Calculated properties

Calculations on Fe1 Zn13 (space group C2/m, #12) ((001)-plane biaxial strain: +1.5%, cell clamped out of plane) with r2SCAN+rVV10 yield a computed VBM–CBM gap of 0.00 eV. With DFT-PBE, we obtain for Nb1 O8 Ti2 V1 (space group Pmmm, #47) ((100)-plane biaxial strain: +2%, cell clamped out of plane) a computed VBM–CBM gap of 0.00 eV.